Relaxed structures from a DFT study of the aqueous equilibrium [Ge(OH)4] + C4H6O5 ⇌ [Ge(C4H5O5)(OH)3] + H2O; ligand, in any protonation state: L-malate

They can include metastable forms and fragments. Learned potentials proposed many of the starting structures.

A dissolved species (4 C, 1 Ge, 8 H and 8 O atoms, singlet), relaxed in B3LYP-D4 in a continuum of water:
21
pbc="F F F"
Ge 0.91 0.687 1.189
O 0.479 -0.204 -0.326
C -0.343 0.527 -1.234
C -1.722 -0.137 -1.361
C -1.687 -1.609 -1.729
O -0.724 -2.347 -1.182
O -2.519 -2.13 -2.451
C -0.49 1.974 -0.75
O -1.078 2.824 -1.401
O 0.062 2.201 0.415
H 0.158 0.553 -2.215
H -2.327 0.391 -2.108
H -2.245 -0.072 -0.391
O 2.483 1.5 1.3
O -0.155 0.672 2.605
O 1.692 -1.159 1.751
H -0.111 -1.764 -0.659
H 3.169 0.951 1.711
H -0.001 -0.083 3.197
H 2.226 -1.609 1.071
H 2.224 -1.168 2.568

A dissolved species (4 C, 1 Ge, 8 H and 8 O atoms, singlet), relaxed in B3LYP-D4 in a continuum of water:
21
pbc="F F F"
Ge 1.289 -1.742 0.238
O 1.032 -0.073 0.84
C -0.172 0.644 0.967
C -0.217 1.838 0.012
C -0.399 1.481 -1.444
O -0.763 0.387 -1.842
O -0.181 2.449 -2.332
C -1.384 -0.271 0.856
O -1.274 -1.478 0.727
O -2.537 0.363 0.962
H -0.218 1.055 1.991
H 0.705 2.426 0.134
H -1.05 2.508 0.286
O 3.066 -1.86 0.201
O 0.693 -1.992 -1.416
O 0.988 -3.085 1.358
H 3.465 -1.243 -0.432
H 0.106 3.281 -1.913
H 0.042 -3.159 1.562
H -3.281 -0.269 0.911
H 0.091 -1.26 -1.667

A dissolved species (4 C, 1 Ge, 10 H and 9 O atoms, singlet), relaxed in B3LYP-D4 in a continuum of water:
24
pbc="F F F"
Ge -0.006 0.803 0.949
O -0.779 -0.568 -0.014
C 0.114 -1.281 -0.851
C -0.178 -1.001 -2.338
C -1.631 -1.175 -2.738
O -1.971 -1.586 -3.836
O -2.545 -0.802 -1.849
C 1.56 -0.89 -0.525
O 1.675 0.095 0.325
O 2.518 -1.454 -1.038
H 0.014 -2.361 -0.652
H 0.439 -1.643 -2.977
H 0.075 0.049 -2.566
O 0.389 -0.61 2.514
O -0.161 2.095 -0.318
O 1.242 2.025 2.059
O -1.384 1.199 2.053
H -2.08 -0.551 -0.995
H 1.331 -0.738 2.72
H -0.047 -0.389 3.355
H 0.151 2.956 0
H 2.185 1.776 2.052
H 0.983 2.115 2.993
H -1.892 1.936 1.678

A dissolved species (4 C, 1 Ge, 8 H and 8 O atoms, singlet), relaxed in B3LYP-D4 in a continuum of water:
21
pbc="F F F"
Ge 0.727 -0.636 -0.015
O 0.048 0.844 0.827
C -1.352 0.828 0.604
C -1.676 1.4 -0.784
C -0.923 0.771 -1.95
O 0.056 -0.076 -1.714
O -1.221 1.067 -3.104
C -1.851 -0.625 0.718
O -0.917 -1.51 0.465
O -3.009 -0.918 0.983
H -1.856 1.426 1.376
H -2.752 1.333 -1
H -1.417 2.471 -0.786
O 1.5 -1.124 1.85
O 2.412 0.401 -0.37
O 1.59 -2.068 -0.658
H 1.541 -0.382 2.48
H 2.37 -1.56 1.86
H 3.253 -0.061 -0.198
H 2.463 1.268 0.072
H 1.013 -2.848 -0.656

A dissolved species with 12 outer waters (4 C, 1 Ge, 32 H and 20 O atoms, singlet), relaxed in B3LYP-D4 in a continuum of water:
57
pbc="F F F"
Ge -0.599 1.496 0.895
O -1.089 0.761 -0.692
C -1.745 1.618 -1.603
C -3.151 1.075 -1.901
C -3.021 -0.291 -2.542
O -3.072 -1.358 -1.763
O -2.834 -0.427 -3.746
C -1.772 3.045 -1.043
O -2.271 3.979 -1.658
O -1.203 3.16 0.124
H -1.162 1.665 -2.539
H -3.653 1.739 -2.616
H -3.731 1.024 -0.97
O 1.115 1.962 0.976
O -1.588 1.829 2.342
O -0.38 -0.391 1.471
H -3.115 -1.187 -0.759
H 1.705 1.226 1.299
H -1.353 1.235 3.082
H 0.333 -0.965 1
H -0.273 -0.465 2.472
O 2.345 1.816 -1.63
H 1.858 1.992 -0.798
H 1.945 0.977 -1.947
O 4.543 1.637 0.119
H 3.914 1.61 -0.638
H 4.25 2.441 0.603
O -0.362 -1.935 -4.089
H -0.64 -2.684 -3.519
H -1.183 -1.412 -4.174
O 2.326 0.47 4.326
H 2.86 -0.11 4.891
H 2.632 0.291 3.404
O 0.907 -0.54 -2.065
H 0.518 -1.023 -2.834
H 0.142 -0.12 -1.61
O 2.912 0.072 1.692
H 2.58 -0.711 1.204
H 3.612 0.492 1.134
O 1.39 -1.807 0.269
H 1.013 -2.724 0.223
H 1.314 -1.449 -0.654
O 3.178 3.814 1.329
H 3.3 3.968 2.278
H 2.344 3.3 1.263
O -3.068 -1.184 0.814
H -3.325 -2.046 1.178
H -2.139 -1.048 1.094
O 0.186 -4.231 -0.007
H -0.366 -4.469 0.754
H -0.451 -4.059 -0.742
O -0.272 -0.164 4.047
H -0.545 -0.893 4.625
H 0.679 0.036 4.266
O -1.455 -3.668 -2.159
H -2.103 -2.948 -2.005
H -1.979 -4.421 -2.472

A dissolved species with 12 outer waters (4 C, 1 Ge, 32 H and 20 O atoms, singlet), relaxed in B3LYP-D4 in a continuum of water:
57
pbc="F F F"
Ge -0.093 -0.866 0.116
O 0.374 0.655 0.986
C -0.582 1.511 1.566
C -0.339 2.97 1.154
C -0.511 3.166 -0.339
O -1.593 2.962 -0.879
O 0.525 3.546 -1.057
C -1.97 1.004 1.206
O -2.044 -0.03 0.517
O -2.982 1.642 1.665
H -0.511 1.456 2.666
H 0.66 3.264 1.495
H -1.078 3.607 1.662
O 1.598 -1.519 -0.005
O -0.528 -0.694 -1.612
O -0.711 -2.295 0.999
H 2.202 -0.948 -0.54
H 1.399 3.687 -0.531
H -1.645 -2.204 1.24
H -3.916 1.233 1.346
H -0.226 -1.482 -2.149
O -4.887 0.108 -1.656
H -4.017 0.431 -2.019
H -5.564 0.478 -2.242
O 2.793 3.846 0.081
H 2.8 4.486 0.809
H 2.962 2.955 0.503
O -2.492 0.933 -2.611
H -2.237 1.746 -2.133
H -1.834 0.274 -2.286
O -5.186 0.773 0.902
H -5.433 -0.039 1.372
H -5.101 0.515 -0.064
O 1.776 -4.001 -1.063
H 2.694 -4.199 -1.305
H 1.797 -3.094 -0.658
O 3.246 0.12 -1.456
H 2.574 0.566 -2.036
H 3.907 -0.272 -2.046
O 0.864 -0.839 3.993
H 1.149 -0.952 4.912
H 1.46 -1.43 3.473
O 0.265 -2.82 -3.054
H -0.492 -3.378 -3.289
H 0.801 -3.362 -2.425
O 2.491 -2.441 2.421
H 2.29 -2.011 1.556
H 2.02 -3.295 2.333
O 0.771 -4.584 1.573
H 1.199 -4.655 0.696
H 0.158 -3.827 1.442
O 1.168 1.234 -2.794
H 0.979 2.082 -2.355
H 0.507 0.611 -2.419
O 3.078 1.357 1.028
H 3.335 0.919 0.188
H 2.134 1.104 1.125
